## TiVRu2Si4 (space group P4/mmm)
HSE06 results
B_0: 218 GPa

## 1T-VSe2, +1.5% shear strain between [1-100] and [11-20]
HSE06+D3(BJ) results
remark: doubtful: the cell isn't fully relaxed
calculated bandgap energy: 0.00 eV

## InGa3NSb3 (space group P3m1)
r²SCAN results
density of states within about 0.2 eV of the Fermi energy: 0.196 states/eV per atom

## ZnGa2SeSTe2 (space group P1), -3% biaxial strain in the (100) plane
PBEsol results
remark: without LO-TO splitting
highest-frequency Γ mode without LO–TO splitting: 329 cm^-1

## InGa3PSb3 (space group P3m1), +2% uniaxial strain along [0001]
PET-OMat-S (machine-learned potential) results
remark: without LO-TO splitting
highest-frequency Γ mode without LO–TO splitting: 307 cm^-1

## In3Ga2PAs4 (space group Imm2)
DD-PBE0 results
calculated bandgap energy: 0.35 eV

## L12 TiPd3, -1.5% biaxial strain in the (111) plane
AM05 results
remark: doubtful: the average over energy may be far from the value at the Fermi level itself, and can even change the other way
density of states within about 0.2 eV of the Fermi energy: 0.568 states/eV per atom

## AgHfSb (space group P4/nmm)
PBEsol results
calculated bandgap energy: 0.00 eV